MnFeAl2 (space group I4/mmm), double counting: fixed, bands: r2scan, kelvin: 600; r2SCAN+DMFT at 600 K with a fixed double counting, paramagnetic; energy gap from paramagnetic DMFT 0.0 eV; largest long-lived local moment along one axis in paramagnetic DMFT 1.91 Bohr magnetons; maximum root-mean-square z component of the instantaneous local moment in DMFT 2.45 Bohr magnetons
BiCuVO6 (space group P2_1/c, No. 14); r2SCAN+rVV10; volumetric mass density 6.03 g/cm³; decomposition energy (negative if stable) 182 meV atom⁻¹; atomization energy per atom 4.65 eV/atom
Ta17CrN9 (space group P1, No. 1); r2SCAN; formation energy from the elements -0.9 eV/atom
CrAlGeSe5 (space group P2/c, No. 13); r2SCAN+rVV10; formation energy from the elements -0.7 eV/atom
CdSrCs2I6 (space group R3, No. 146), (02-21) facet; r2SCAN+rVV10; surface energy σ 0.2 J/m²
Fe2ScP (space group Fm-3m, No. 225); r2SCAN; B_0 212 GPa
AlGaCdS4 (space group I-4, No. 82), gap: G0W0, wavelength: 589, thickness: 500; G0W0@r2SCAN; calculated target G0W0 bandgap for the scissors-shifted spectrum 4.06 eV
ZrAl2O5 (space group C2/c, No. 15); HSE06; calculated min. direct gap 5.33 eV; calculated band gap with SOC 5.10 eV
NiSiO4 (space group Cm); r2SCAN+U; volumetric mass density 3.38 g/cm³; decomposition energy (negative if stable) 17 meV atom⁻¹
cubic perovskite sodium metaantimonate; r2SCAN; B_0 182 GPa
Y2GeTe4 (space group Cm, No. 8); r2SCAN+rVV10; formation energy from the elements -1.2 eV/atom
Ru7Si8 (space group P1); r2SCAN; net magnetization 0.0 μB per atom